First-principles data

Compound  Space group  Theory  Result
CsBe4(BO3)3  Pnma  r²SCAN  r.m.s. amplitude of vibration of cesium parallel to the a axis at 298 K 0.117 Å; √⟨u_b²⟩ of Cs at 298 K 0.129 Å; rms displacement of Cs along c at 298 K 0.109 Å; r.m.s. amplitude of vibration of beryllium parallel to the a axis at 298 K 0.073 Å; √⟨u_b²⟩ of Be at 298 K 0.072 Å; rms displacement of Be along c at 298 K 0.084 Å
InS (indium(II) sulfide)  P63/mmc  r2SCAN+rVV10  rms displacement of In along c at 298 K 0.131 Å; rms thermal displacement of In atoms normal to the c axis at 298 K 0.110 Å; rms displacement of S along c at 298 K 0.125 Å; rms thermal displacement of S atoms normal to the c axis at 298 K 0.108 Å
ZnRhF7  Imma  r²SCAN  r.m.s. amplitude of vibration of fluorine parallel to the a axis at 298 K 0.150 Å; √⟨u_b²⟩ of F at 298 K 0.168 Å; rms displacement of F along c at 298 K 0.176 Å
RbLi6(BO3)2F  Pnma  r²SCAN  r.m.s. amplitude of vibration of boron parallel to the a axis at 298 K 0.077 Å; √⟨u_b²⟩ of B at 298 K 0.093 Å; rms displacement of B along c at 298 K 0.081 Å; r.m.s. amplitude of vibration of oxygen parallel to the a axis at 298 K 0.089 Å; √⟨u_b²⟩ of O at 298 K 0.122 Å; rms displacement of O along c at 298 K 0.089 Å
Rb2ZnH4  Pnma  r²SCAN  r.m.s. amplitude of vibration of rubidium parallel to the a axis at 298 K 0.160 Å; √⟨u_b²⟩ of Rb at 298 K 0.156 Å; rms displacement of Rb along c at 298 K 0.157 Å; r.m.s. amplitude of vibration of zinc parallel to the a axis at 298 K 0.139 Å; √⟨u_b²⟩ of Zn at 298 K 0.134 Å; rms displacement of Zn along c at 298 K 0.133 Å
LiTi2(PO4)3 (LTP)  R-3c  r²SCAN  rms displacement of Li along c at 298 K 0.133 Å; rms thermal displacement of Li atoms normal to the c axis at 298 K 0.327 Å; rms displacement of Ti along c at 298 K 0.068 Å; rms thermal displacement of Ti atoms normal to the c axis at 298 K 0.069 Å; rms displacement of P along c at 298 K 0.077 Å; rms thermal displacement of P atoms normal to the c axis at 298 K 0.065 Å
Sc2RuAl3  P63/mmc  r²SCAN  rms displacement of Sc along c at 298 K 0.074 Å; rms thermal displacement of Sc atoms normal to the c axis at 298 K 0.085 Å; rms displacement of Ru along c at 298 K 0.053 Å; rms thermal displacement of Ru atoms normal to the c axis at 298 K 0.082 Å; rms displacement of Al along c at 298 K 0.076 Å; rms thermal displacement of Al atoms normal to the c axis at 298 K 0.073 Å
Sr2LaSbO6  P21/c  r²SCAN  r.m.s. amplitude of vibration of antimony parallel to the a axis at 298 K 0.057 Å; √⟨u_b²⟩ of Sb at 298 K 0.056 Å; rms displacement of Sb along c at 298 K 0.057 Å; r.m.s. amplitude of vibration of oxygen parallel to the a axis at 298 K 0.097 Å; √⟨u_b²⟩ of O at 298 K 0.097 Å; rms displacement of O along c at 298 K 0.099 Å